Computed values

crystal & symmetry & case & theory & remark & result \\
\hline
WAl4 & I4/m & (1 1 0) surface, thickness t = 13.9 Å & BLYP & - & work function 3.4 eV \\
GaSe & P-6m2 & Ge(Ga) defect (site 1 of 2), substituted fraction x = 1/16 & PBE+D3(BJ) & - & lattice constant a 3.794 Å; lattice constant c 15.90 Å; mean distance from the doped site to its 4 nearest neighbours 2.549 Å; change in volume per atom 0.728 % \\
AgCuAl3 & P3m1 & (11-20) surface, thickness t = 4.2 Å & PET-OMat-S (machine-learned potential) & - & surface energy 0.8 J/m2 \\
BiRuO3 & R3c & - & SevenNet-0 (machine-learned potential) & doubtful: it relaxed to a cell whose proportions differ from the given one's by over 8% & shear modulus (Hill average) 26.55 GPa; Young's modulus (Hill average) 73.99 GPa; elastic constant C11 179.2 GPa; elastic constant C12 134.4 GPa; elastic constant C13 94.38 GPa; elastic constant C33 110.3 GPa \\
ordered Zr0.5Ti0.5N & R-3m & - & RPBE & doubtful: it includes the strain energy of another functional's geometry & energy of formation -1.7 eV/atom \\
BPC2 & - & thin film exposing the (110) face, thickness ≈ 11 Å, indexed as {112} in the underlying tetragonal cell & HSE06@PBE & - & theoretical smallest direct gap 0.806 eV \\
KInS2 & R-3m & (11-20) surface, thickness t = 5.9 Å & PBE0@PBE & - & ionization energy 5.7 eV \\
B3PN2 & Cmc2_1 & Si(B) defect (4-fold site), 16.7% Si-doped & r²SCAN & - & lattice constant a 9.179 Å; lattice constant b 4.783 Å; lattice constant c 4.548 Å; mean distance from the doped site to its 2 nearest neighbours 1.904 Å; change in volume per atom 8.124 % \\